Simulation summary

- niobium iron antimonide half-Heusler: r²SCAN+D4 local spin moment on Nb 0.00 μ_B, local spin moment on Fe 0.00 μ_B
- C14 Laves phase NbFe2 [P63/mmc]: AM05 local spin moment on Nb 0.09 μ_B, local spin moment on Fe 0.73 μ_B
- Mn2 Nb1 [P63/mmc]: DFT (r2SCAN) local spin moment on Nb 0.01 μ_B, local spin moment on Mn 2.98 μ_B
- lacunar spinel GaNb4S8: r²SCAN0 local spin moment on Nb 0.78 μ_B
- A15 triniobium aluminide: r²SCAN+D3 local spin moment on Nb 0.00 μ_B
- C15 NbCo2 [Fd-3m]: vdW-DF-cx local spin moment on Nb 0.00 μ_B, local spin moment on Co 0.00 μ_B
- Co3 Nb1 [P63mc]: B3LYP local spin moment on Nb 0.52 μ_B, local spin moment on Co 1.99 μ_B
- A15 Nb3Au: DFT (LDA) local spin moment on Nb 0.00 μ_B